TaSb2N3 (P4/mmm) by DFT (PBEsol) -> calculated band gap 0.00 eV
Co4Ga3Mn (R-3m), -2.4% biaxial strain in the (0001) plane by r2SCAN+rVV10 -> calculated band gap 0.00 eV
Ag2PdY3 (P-3m1) by DFT (PBEsol) -> calculated band gap 0.00 eV
Cu4Al3GaGe4 (I4mm) by HSE06 hybrid DFT -> calculated band gap 0.00 eV